Calculations on a V_O defect in the vicinity of the interface between a-Al₂O₃ and the (112̄0) surface of ZnO (in the ZnO, 0.5 Å away from interface 1) with r²SCAN (remark: one site in one model; the same calculation in HSE06 missed its lab check) yield a trap energy E_T − E_V for the +2/0 transition, with respect to the ZnO valence band of 1.15 eV.